{"compound": "Ag3 Bi1 Te3", "space_group": "R-3", "system": "compare: mixture", "method": "DFT-PBEsol", "PBEsol equilibrium volume [Å^3/atom]": 27.05, "PBEsol formation energy [eV atom⁻¹]": -0.072}
{"compound": "HfZr2C3", "space_group": "P-3m1", "system": "compare: mixture", "method": "DFT-PBEsol", "PBEsol equilibrium volume [Å^3/atom]": 12.55, "PBEsol formation energy [eV atom⁻¹]": -0.946}
{"compound": "Al4 W1", "space_group": "Cm", "system": "compare: mixture", "method": "DFT-PBEsol", "PBEsol equilibrium volume [Å^3/atom]": 15.84, "PBEsol formation energy [eV atom⁻¹]": -0.139}